First-principles data

Task: estimate the DFT-r2SCAN result for Ba3YN3 (Cm).
Answer: magnetization M 0.00 μB/atom

Task: estimate the r2SCAN+rVV10 result for SnNb₂O₅ (Pc).
Answer: magnetization M 0.00 μB/atom

Q: What does r2SCAN+rVV10 give for Nd₂Pd₃Sb₄ (P2₁/m) (remark: 4f moments left out)?
A: The magnetization M is 0.00 μB/atom.

Task: estimate the DFT-r2SCAN result for V₅Ru₂Pt₃ (P4/mmm).
Answer: magnetization M 0.01 μB/atom

Task: estimate the DFT-r2SCAN result for Ca₃ScAlSb₄ (P2₁).
Answer: magnetization M 0.00 μB/atom

Q: What does r2SCAN+U give for CuMn2O4 (Imma)?
A: The magnetization M is 1.00 μB/atom.

Task: estimate the DFT-r2SCAN result for Zn3AsON3 (Cm).
Answer: magnetization M 0.00 μB/atom

Q: What does DFT-r2SCAN give for V₉GaSn₂ (P3̄c1)?
A: The magnetization M is 0.00 μB/atom.

Q: What does DFT-r2SCAN give for In₂Ta₂O₅ (P2₁/c)?
A: The magnetization M is 0.00 μB/atom.

Q: What does DFT-r2SCAN give for Sr9Rh2Ag4 (P-1)?
A: The magnetization M is 0.00 μB/atom.

Task: estimate the DFT-r2SCAN result for Mn₃P (Pm3̄m).
Answer: magnetization M 0.56 μB/atom

Task: estimate the r2SCAN+U result for WO₂ (Pbcn).
Answer: magnetization M 0.67 μB/atom